First-principles data

When Zn2SiO4-II (9 GPa) is calculated with DD-r²SCANH, the calculated band gap is 6.75 eV. As measured, Zn2SiO4 (willemite, R-3) at ambient pressure has a band gap of 5.4 eV.
When tetragonal La3 Rh1 Zn2 (P4/mmm) is calculated with WC, the calculated band gap is 0.00 eV.
We ran r²SCAN+SOC on tetragonal Au2 Ba1 Sn2 (I4/mmm) and found that its calculated band gap is 0.00 eV.
We ran GGA-PBEsol on tetragonal Mn1 Rb2 S4 Sn1 (I-42m) and found that its calculated band gap is 1.08 eV.
We ran GGA-PBEsol on tetragonal Au1 Li2 P1 Se4 (I-42m) and found that its calculated band gap is 0.81 eV.
We ran OFR2 on Zr2AuCu (P4/mmm) and found that its calculated band gap is 0.00 eV.
When Sc2SiGe (Pm) is calculated with HSE, the calculated band gap is 0.00 eV.
We ran evGW0@PBEsol on orthorhombic Ge1 Hf2 O8 Zr1 (C222) and found that its calculated band gap is 6.04 eV.